First-principles data

1. CoTeI (space group Pmmn, No. 59), isolated sheet, 2 monolayers: PBEsol+DMFT computed bandgap 0.00 eV
2. LiLaAu₂Zn₂ (space group C2/m, No. 12): DFT-HSE06 computed bandgap 0.00 eV
3. Ti₂Ta₂C₃(001) surface (space group C2/m, No. 12), slab thickness = 10.4 Å: DFT-HSE06 computed bandgap 0.00 eV
4. Ca₄Pt₃(101̄1) surface (space group R3̄m, No. 166), slab thickness = 12.4 Å: DFT-HSE06 computed bandgap 0.00 eV
5. Fr2Tl3I5 (space group C2/m), (010) surface, 10.1 Å film: HSEsol computed bandgap 3.68 eV
6. Ba₂GeNAs(010) surface (space group P2₁/m, No. 11), slab thickness = 4.2 Å: DFT-HSE06 computed bandgap 1.17 eV
7. Fe₃AlInSi₃ (space group P1̄, No. 2): PBE0 (remark: doubtful) computed bandgap 1.50 eV
8. Ge2C (space group I41/amd): DFT-HSE06 computed bandgap 0.00 eV
9. CaAgTeF (space group P4/nmm, No. 129): SOGGA11-X computed bandgap 3.82 eV
10. Al₂B₂P₃Sb (space group R3m, No. 160): DFT-PBEsol computed bandgap 0.49 eV
11. Y₅RuCu₄(101) surface (space group P4/mmm, No. 123), slab thickness = 10.0 Å: DFT-r2SCAN computed bandgap 0.00 eV
12. CoNi₃(100) surface (space group Imm2, No. 44), slab thickness = 6.1 Å: DFT-PBEsol computed bandgap 0.00 eV
13. In₂Te₃ (space group R3̄c, No. 167): TASK computed bandgap 0.00 eV; vs measured: In2Te3 (ZnS type, F-43m): band gap 1.02 eV (298 K)
14. Ga₃Al₂P₄Sb(010) surface (space group Cm, No. 8), slab thickness = 5.9 Å: DFT-r2SCAN computed bandgap 0.62 eV
15. Ti2NiAs (space group P21/m), (010) surface, 3.6 Å film: DFT-HSE06 computed bandgap 0.00 eV
16. RhPtGe₂(010) surface (space group Pmn2₁, No. 31), slab thickness = 11.1 Å: HSE03 computed bandgap 0.00 eV